HfZn2Ga (P4/mmm)
functional: DFT (r2SCAN)
elastic Debye temperature: 364.0 K

Lu2ScInN4 (I-4m2)
functional: DFT-PBEsol
elastic Debye temperature: 527.5 K

TaC (P-6m2), on the lattice of MoC
functional: DFT-PBE
elastic Debye temperature: 524.7 K
measured: unstrained TaC (Fm-3m): Debye temperature = 489 K (calorimetric, computed per mole of metal atoms only, low-temperature specific heat)

GaAl3Sb2As2 (Amm2)
functional: MACE-MPA-0 (machine-learned potential)
elastic Debye temperature: 287.1 K